First-principles data

S3 Se1 Sn2 [C2, No. 5] | PBEsol | static dielectric constant κ 11.1
Au1 Ta1 [P4/nmm, No. 129], on the lattice of TaPt | SCAN | near-Fermi-level density of states (DOS, window half-width ≈ 0.2 eV) 0.896 states/eV per atom | mean carrier speed at the Fermi energy 3.107 10⁵ m/s